First-principles data

The reaction HfCp(NMe2)3 → C11H22HfN3* + H* (by C-H scission, on the surface's metal atoms; HfCp(NMe2)3 = (cyclopentadienyl)tris(dimethylamido)hafnium) on Ru(0001)-(2×2)-O (0.25 ML, hcp sites) (1.01 nm² cell) was studied in optB88-vdW//r2SCAN+rVV10 (remark: not checked against measurements), where its E(adsorbed products) − E(separated reactants), with the surface annealed equals -1.97 eV.
The reaction [C6H5N]H* + Hf(NMe2)4 → [C6H5N]Hf(NMe2)3* + HNMe2 (Hf(NMe2)4 = tetrakis(dimethylamido)hafnium) at a full inhibitor layer of aniline (bound by aniline → C6H6N* + H*; 1.4 per nm²) on dried a-SiO2 substrate with strained Si exposed at the surface and free OH at 1.4 groups/nm² (1.45 nm² cell) was studied in ωB97M-V//r2SCAN+rVV10 (remark: not checked against measurements; one patch of a glass that a learned potential made; the slab has a lower form), where its ΔE_rxn (separated reactants → adsorbed products) equals -1.65 eV and its ΔE, separated reactants → separated products equals -0.71 eV.
The reaction Ru(tmm)(CO)3 → Ru(tmm)(CO)2* + CO (Ru(tmm)(CO)3 = tricarbonyl(trimethylenemethane)ruthenium) at a full inhibitor layer of aniline (bound by aniline → C6H6N* + H*; 1.7 per nm²) on clean amorphous HfO2 (1.19 nm² cell) was studied in optB88-vdW//r2SCAN+rVV10 (remark: not checked against measurements; one patch of a glass that a learned potential made), where its ΔE_rxn (separated reactants → adsorbed products) equals 0.40 eV and its ΔE, separated reactants → separated products equals 0.51 eV.
Within RPBE//r2SCAN+rVV10, the reaction O-H* + Hf(MeCp)2Me(OMe) → O-Hf(MeCp)2Me* + MeOH (Hf(MeCp)2Me(OMe) = methoxo(methyl)bis(methylcyclopentadienyl)hafnium) on O-covered TiN(111) (1 ML O in the sites the next N layer would occupy), 1/3 of the O carrying H (1.62 nm² cell) (remark: not checked against measurements) is found to have a ΔE_rxn (separated reactants → adsorbed products) of 1.59 eV, a ΔE, separated reactants → separated products of 1.83 eV, a reaction energy from the separated reactants to the separated products, with the surface annealed of 1.63 eV and a desorption energy of the gaseous by-product of 0.24 eV.
Within RPBE//r2SCAN+rVV10, the reaction C5H7N2* + H2 → IMe + H* at a full inhibitor layer of 1,3-dimethylimidazol-2-ylidene (bound by IMe → C5H7N2* + ½ H2; 3.4 per nm²) on clean copper (111) surface (1.48 nm² cell) (remark: r2SCAN+rVV10 missed its lab check on layers' densities and losses) is found to have a ΔE_rxn (separated reactants → adsorbed products) of -0.63 eV, a ΔE, separated reactants → separated products of -1.35 eV, a reaction energy from the separated reactants to the separated products, with the surface annealed of -1.46 eV and a desorption energy of the gaseous by-product of -0.72 eV.